Simulation summary

When RhNiMgIn in Pmmm is calculated with hybrid DFT (HSE06) (remark: doubtful: the cell and its end members may not have kept one structure), the energy of mixing from RhNiMg2 and RhNiIn2 in the P4/mmm structure is -83.01 meV/atom.